DFT results

When the transition state of the gas-phase oxidative addition Ir(EtCp) + CH4 → IrH(EtCp)(CH3) (triplet-state reaction, step 2 out of 2) is calculated with ωB97X-D3(BJ), the C-H internuclear distance for the bond broken in going from reactants to products is 1.46 angstrom, the Mayer bond order of the C–H bond broken in the reaction is 0.39, the d(Ir–C) for the bond formed by the reaction is 2.16 angstrom, the Mayer bond order (MBO) of the Ir–C bond created during the reaction is 0.66, the d(Ir–H) for the bond formed by the reaction is 1.62 angstrom and the Mayer bond order (MBO) of the Ir–H bond created during the reaction is 0.62.
When the band of the C-H stretch of CH2 bonded to C and N (the highest in wavenumber of 3 such; one mode per cell) at the reacting site after the step N-H* + Hf(NEtMe)4 → N-Hf(NEtMe)3* + HNEtMe on AlN(10-10), with one NH2 on each top Al and one H on each top N (0.9 nm² cell) is calculated with r2SCAN+rVV10 (remark: noisy force constants; the product may have lower forms), the harmonic vibrational frequency is 3014 1/cm, the anharmonic frequency (Morse estimate) is 2877 1/cm and the ω_harm (D in place of H) is 2225 1/cm.
When an interstitial Ti atom in t-hafnium oxide (atoms exchanged with reservoirs of the pure elements) is calculated with r2SCAN with HSE06 band edges (remark: a lower state may be missing; not checked against measurements), the defect formation energy at mid-gap is -0.15 eV and the defect charge state q (E_F at midgap) is 4 e.
When gaseous GaMe2(CH2Ph) (name: (benzyl)dimethylgallium) is calculated with ωB97X-D3(BJ), the minimum center–ligand bond length r(Ga–C) is 1.968 angstrom, the maximum Ga–C distance (central atom to ligand) is 1.989 angstrom, the smallest carbon–gallium–carbon angle is 118 ° and the max. bond angle C-Ga-C is 123 °.